Calculated properties

At the r²SCAN+rVV10 level, SrLiIBr2 [P21/m, No. 11] shows a m*_h,b of 5.2 m₀, a m_h at 10° to the (001) plane normal of 11 m₀ and an effective mass of holes at 10° to the a-axis of 19 m₀.
According to DFT-r2SCAN, AlPS4 [I-4, No. 82] has an effective mass of holes in the a–b plane of 1.5 m₀ and a m_h* (∥ c) of 1.2 m₀.
According to r²SCAN+rVV10, CsSnBr3 [P4/mbm] has an effective mass of holes in the a–b plane of 0.10 m₀ and a m_h* (∥ c) of 0.074 m₀.
According to r²SCAN+U+rVV10, C10H18MnN4O10 [C2/m, No. 12] has a m_h* (∥ c) of 7.3 m₀.
According to r²SCAN+rVV10, C20H24N2 [P-1, No. 2] has an effective mass of holes at 8° to the a-axis of 8.8 m₀, a hole effective mass at 13° from the c axis of 14 m₀ and a hole effective mass m_h* at 3° from the b* axis of 27 m₀.
According to DFT-r2SCAN, monoclinic fergusonite NbLuO4 has a hole effective mass at 16 degrees from the direction perpendicular to the bc plane of 1.3 m₀, a hole effective mass at 16° from the c axis of 2.9 m₀ and a m*_h,b of 8.2 m₀.
At the DFT-r2SCAN level, Mg9Si5 [R-3] shows an effective mass of holes in the a–b plane of 0.68 m₀ and a m_h* (∥ c) of 0.15 m₀.
At the r²SCAN+rVV10 level, LuRbS2 [R-3m, No. 166] shows an effective mass of holes in the a–b plane of 0.57 m₀ and a m_h* (∥ c) of 4.6 m₀.